r2SCAN meta-GGA predicts that ordered In0.25Al0.75N (space group Cm) has a shear modulus of elasticity of 103 GPa and a Young's modulus E of 261 GPa.
r2SCAN+rVV10 gives Pt3Rh6Se16 (space group P2/m) a shear modulus of elasticity of 34 GPa and a Young's modulus E of 89 GPa.
r2SCAN+rVV10 gives ordered Sr0.5Ca0.5I2 (space group P2/c) a shear modulus of elasticity of 7 GPa and a Young's modulus E of 19 GPa.
r2SCAN meta-GGA predicts that CuInSi4P4 (space group P1) has a shear modulus of elasticity of 58 GPa and a Young's modulus E of 144 GPa.
r2SCAN meta-GGA gives Sr7LaMnNb15O48 (space group P1) a shear modulus of elasticity of 66 GPa and a Young's modulus E of 169 GPa.
r2SCAN+rVV10 predicts that Al12C5S8 (space group I-4) has a shear modulus of elasticity of 64 GPa and a Young's modulus E of 159 GPa.
r2SCAN meta-GGA gives ScF2 (space group P21/c) a shear modulus of elasticity of 24 GPa and a Young's modulus E of 62 GPa.
r2SCAN meta-GGA predicts that KSc2Hf3B8O2 (space group P-6m2) has a shear modulus of elasticity of 146 GPa and a Young's modulus E of 349 GPa.
r2SCAN+U gives Ca3Co2Ge3O12 (space group Ia-3d) a shear modulus of elasticity of 67 GPa and a Young's modulus E of 174 GPa.
r2SCAN meta-GGA gives TiSiSe (space group P4/nmm) a shear modulus of elasticity of 45 GPa and a Young's modulus E of 105 GPa.
r2SCAN+rVV10 predicts that SrTh2N3F (space group R-3m) has a shear modulus of elasticity of 52 GPa and a Young's modulus E of 137 GPa.
r2SCAN+rVV10 predicts that ordered Cs0.5Li0.5Zn5Al (space group I4/m) has a shear modulus of elasticity of 39 GPa and a Young's modulus E of 100 GPa.
r2SCAN meta-GGA predicts that Co8Mn7CrS16 (space group P-4) has a shear modulus of elasticity of 22 GPa and a Young's modulus E of 60 GPa.
r2SCAN meta-GGA gives ordered Cs2Ge0.5Si0.5As2 (space group I222) a shear modulus of elasticity of 7 GPa and a Young's modulus E of 19 GPa.
r2SCAN meta-GGA gives Li2TiN2 (space group I4_1/acd) a shear modulus of elasticity of 41 GPa and a Young's modulus E of 107 GPa.
r2SCAN meta-GGA predicts that Al2Ge2O7 (space group C2/c) has a shear modulus of elasticity of 67 GPa and a Young's modulus E of 171 GPa.